First-principles data

Q: What does G0W0 from r²SCAN give for In2CdSiN4 in No. 121 (start: r²SCAN)?
A: The smallest vertical quasi-particle gap at the G₀W₀ level with an r²SCAN reference is 2.03 eV and the energy difference between the lowest direct and fundamental quasiparticle gaps (G₀W₀, r²SCAN starting point) is 0.46 eV.

Task: estimate the DFT-r2SCAN result for the (10-13) surface plane of Ni3Ta4 in No. 191 (no spin).
Answer: vacuum work function 4.14 eV

Task: estimate the DFT-r2SCAN result for the (103) surface plane of MoWZr in No. 74.
Answer: vacuum work function 3.87 eV

Task: estimate the r²SCAN (on a learned potential's structures, which DFT didn't relax again where its forces were small, with any size correction from that potential's own relaxations) result for Al2Ga2GeO8 in No. 12.
Answer: Em (H_i, 3D) 1.779 eV

Q: What does DFT-r2SCAN give for the (100) surface plane of AlHf2Si2 in No. 127?
A: The specific surface energy is 1.35 J/m2.

Task: estimate the DFT-r2SCAN result for AlBi25O39 in No. 146 (no spin).
Answer: volumetric mass density 9.12 g/cc and cohesive energy per atom 3.99 eV atom⁻¹

Task: estimate the DFT-r2SCAN result for Cu2SrS2 in No. 141.
Answer: volumetric mass density 4.19 g/cc, energy above the lowest-energy combination of other phases 42 meV per atom and cohesive energy per atom 4.18 eV atom⁻¹

Q: What does DFT-r2SCAN give for FeMoSi in No. 62?
A: The magnetic moment per atom is 0.00 μB per atom.

Task: estimate the DFT-PBEsol result for cubic perovskite BaMoO3 in Pm-3m (face: (1 0 0), rich: Ba).
Answer: E_surf of the energetically preferred (100) termination in the Ba-rich limit 0.49 J/m2 and work function of the energetically preferred (100) termination in the barium-rich limit 1.00 eV

Q: What does DFT-r2SCAN give for Pb2LaNa in No. 123?
A: The formation enthalpy is -0.56 eV atom⁻¹.

Task: estimate the DFT-r2SCAN result for B20 PtAl in P213.
Answer: shear modulus 83 GPa and Young's modulus E 219 GPa

Q: What does DFT-r2SCAN give for the (10-3) surface plane of AgLa4O7 in No. 2?
A: The specific surface energy is 0.79 J/m2.

Q: What does DFT-r2SCAN give for the (100) surface of Cu2ZnGeTe2S2 in C2?
A: The ionization potential (IP) is 4.77 eV.

Q: What does the study of a defect (r²SCAN+rVV10, against HSE06's band edges) give for the P_Se defect in Zn3HgSe4 in No. 31?
A: The defect formation energy at mid-gap under the most favorable growth conditions is 1.00 eV and the mid-gap defect formation energy minimised over sites and allowed chemical potentials is 0.94 eV.

Q: What does r²SCAN+rVV10 give for the (101) surface of KCaCl3 in Pnma?
A: The specific surface energy is 0.36 J/m2.

Task: estimate the DFT-r2SCAN result for Cu5Gd in No. 191.
Answer: maximum local moment m_max 7.09 μ_B, Js 0.99 T, absolute spin polarisation at the Fermi level 18 % and energy change from FM to the most stable non-FM ordering 6 meV per magnetic atom

Task: estimate the TASK result for TiSrSi3O9 in No. 188.
Answer: calculated difference between the minimum direct gap and the fundamental gap with the TASK functional 0.03 eV

Q: What does DFT-r2SCAN give for Nd2Cu3Ga5 in P-4m2 (remark: 4f moments left out)?
A: The magnetic moment per atom is 0.00 μB per atom.

When Ca2Al2O5 (Ima2) is measured, the density is 3.481 g/cm³ (X-ray density).
Task: estimate the DFT-r2SCAN result for C2A (Ca2Al2O5) in No. 46.
Answer: volumetric mass density 3.51 g/cc, energy above the lowest-energy combination of other phases -1 meV per atom and cohesive energy per atom 6.15 eV atom⁻¹

Task: estimate the DFT-HSE06 result for InCu15Sr8O16 in No. 12.
Answer: magnetic moment per atom 0.00 μB per atom

Q: What does DD-r²SCANH with spin-orbit coupling give for TaZrNa3Si3O12 in No. 9?
A: The calculated VBM–CBM gap is 7.34 eV.

Task: estimate the DFT-r2SCAN result for Mn2LuGe2 in No. 139.
Answer: magnetic moment per atom 0.00 μB per atom

Task: estimate the DFT-HSE06 result for Nb2Mg2CuO8 in No. 15.
Answer: calculated VBM–CBM gap 3.87 eV

Task: estimate the r²SCAN+rVV10 result for Nb3TaTe8 in No. 187 (remark: the magnetic order is undecided).
Answer: maximum local moment m_max 0.60 μ_B, Js 0.06 T, absolute spin polarisation at the Fermi level 18 % and energy change from FM to the most stable non-FM ordering 0.0 meV per magnetic atom

Q: What does r²SCAN+rVV10 give for SnCdLi2 in No. 225?
A: The volumetric mass density is 5.56 g/cc, the energy above the lowest-energy combination of other phases is 37 meV per atom, the cohesive energy per atom is 2.34 eV atom⁻¹ and the N(EF) is 0.29 per eV per atom.

Task: estimate the DFT-r2SCAN result for GaPt3Sc4 in No. 166 (face: (1 1 0)).
Answer: surface energy of the most stable (110) termination 1.23 J/m2 and electron work function ϕ of the (110) facet in its energetically favoured termination 3.75 eV

Q: What does r²SCAN+rVV10 give for Pd3S8 in No. 148?
A: The shear modulus is 24 GPa and the Young's modulus E is 64 GPa.

Task: estimate the r²SCAN, for its lowest face result for TaZr2C3 in No. 139.
Answer: E_surf 1.56 J/m2 and WF 3.48 eV

Q: What does r²SCAN+U give for the neutral V_O defect in trimagnesium diarsenate (Mg3(AsO4)2) in No. 64 (O-rich)?
A: The defect formation enthalpy ΔHf is 3.10 eV.

Task: estimate the DFT-r2SCAN result for the (001) surface plane of Ag3MgLi in No. 123.
Answer: specific surface energy 0.82 J/m2

Task: estimate the DFT-r2SCAN result for Y2AsS in Pnma.
Answer: bulk modulus 84 GPa

Task: estimate the DFT-r2SCAN result for Ta7BiO19 in No. 188.
Answer: shear modulus 36 GPa and Young's modulus E 101 GPa